Calculated properties

DFT-HSE06 run on diamond cubic Si [Fd-3m], Ta on Si's site, charge 0, spin 1/2, about D2d symmetry, nucleus: Si with 4 Si at 2.35 to 2.36 Å, 3.88 Å from the atom with the most spin, mean of 4 alike finished: atomic spin population (Voronoi partitioning) = 0.000 electrons, p-orbital spin population in the atom's PAW sphere = -0.001 electrons